Simulation summary

Calculations on Nb2CoGe [P21/m] with DFT (r2SCAN) yield a DOS at the Fermi level of 0.65 per eV per atom.
Calculations on Mg2AuIn2 [I4/mmm] with DFT (r2SCAN) yield an Au 5d orbital occupancy per atom of 9.8, a mean energy of the filled gold 5d states measured from the Fermi level of -5.22 eV, an In 5s orbital occupancy per atom of 1.4, a mean energy of the filled indium 5s states measured from the Fermi level of -4.91 eV, an In 5p orbital occupancy per atom of 2.2 and a mean energy of the filled indium 5p states measured from the Fermi level of -3.23 eV.
Calculations on yellow-phase cesium lead triiodide with r2SCAN+rVV10 yield an electron effective mass along the b axis of 0.24 mₑ, an electron effective mass along [100] of 1.1 mₑ and an effective electron mass in the c direction of 37 mₑ.
Calculations on ZrPtZnIn [F-43m] with DFT (r2SCAN) yield an In 5s orbital occupancy per atom of 1.2, a mean energy of the filled indium 5s states measured from the Fermi level of -7.27 eV, an In 5p orbital occupancy per atom of 2.8 and a mean energy of the filled indium 5p states measured from the Fermi level of -3.99 eV.
Calculations on Zr5Sn2C3 [R-3m] with DFT (r2SCAN) yield a real part of the relative permittivity at 633 nm of 3.7 and an imaginary part of the dielectric function at 633 nm of 18.
With DFT (r2SCAN), we obtain for YIrGa4Al [P4/mmm] a Ga 4p orbital occupancy per atom of 2.0, a mean energy of the filled gallium 4p states measured from the Fermi level of -3.84 eV, an Al 3p orbital occupancy per atom of 2.0 and a mean energy of the filled aluminum 3p states measured from the Fermi level of -3.35 eV.
With DFT (r2SCAN), we obtain for Hf3Ni2CuZn3 [P-62m] a shear modulus of 64.8 GPa, a Young's modulus of 170 GPa, a negative ratio of transverse to axial strain of 0.31, a ρ of 11.1 g/cm³, an incompressibility K of 149 GPa and a universal anisotropy index (5G_V/G_R + K_V/K_R − 6) of 0.82.
Calculations on Sc5Sb4Te [Immm] with r2SCAN+rVV10 yield a Sc 3d PDOS at E_F (states/eV/Sc atom) of 0.41, a Sb 5s PDOS at E_F (states/eV/Sb atom) of 0.002, a Sb 5p PDOS at E_F (states/eV/Sb atom) of 0.063, a Te 5s PDOS at E_F (states/eV/Te atom) of 0.002 and a Te 5p PDOS at E_F (states/eV/Te atom) of 0.042.
Calculations on Sr2ZnPN [P21/m] with DFT (r2SCAN) yield a C11 of 103 GPa, a C12 of 34.1 GPa, a C13 of 38.1 GPa, a C22 of 148 GPa, a C23 of 26.8 GPa and a C33 of 98.5 GPa.
With r2SCAN+rVV10, we obtain for C12H11ClN4O [P-1] a calculated VBM–CBM gap of 2.82 eV.
With DFT (r2SCAN), we obtain for Cs2SrNb2O7 [C2/m] a mean Bader basin volume V_Bader of Cs of 31.9 Å3, a mean Bader basin volume V_Bader of Sr of 16.0 Å3, a mean Bader basin volume V_Bader of Nb of 9.0 Å3 and a mean Bader basin volume V_Bader of O of 13.9 Å3.
With r2SCAN+rVV10, we obtain for P4N4Cl8 [P42/n] a compression modulus of 12 GPa.
With DFT (r2SCAN), we obtain for NpPuS3 [Pnma] a μ_0M of 0.91 T and a spin polarization at E_F of 100 %.
Calculations on YbCo(OH)2Cl2 [Pm] with r2SCAN+U+rVV10 yield a μ_0M of 0.30 T and a spin polarization at E_F of -100 %.
Calculations on Rb2NaRuF6 [Fm-3m] with hybrid DFT (HSE06) yield a size of the largest magnetic moment inside any ruthenium atomic sphere of 0.65 Bohr magnetons.
Calculations on Na3Sb3O6(AsO4)2 [P21/c] with DFT (r2SCAN) yield a C46 of -11.8 GPa.